Simulation summary

RPBE on rescaled r2SCAN geometries predicts that C at a vacancy trap on the Ti sublattice of orthorhombic TiSi2 (No. 63) (remark: not checked against measurements) has a log₁₀ c_v for 50% C trapping at 100 °C (c_v in vacancies per host atom) of -7.5, a log₁₀ c_v for 50% C trapping at 400 °C (c_v in vacancies per host atom) of -4.3 and a log₁₀ c_v for 50% C trapping at 800 °C (c_v in vacancies per host atom) of -2.8.
r2SCAN+rVV10 on rescaled r2SCAN geometries predicts that C at a vacancy trap on the Ti sublattice of cubic TiN (No. 225) (remark: not checked against measurements) has a log₁₀ c_v for 50% C trapping at 100 °C (c_v in vacancies per host atom) of -16.9, a log₁₀ c_v for 50% C trapping at 400 °C (c_v in vacancies per host atom) of -9.3 and a log₁₀ c_v for 50% C trapping at 800 °C (c_v in vacancies per host atom) of -5.8.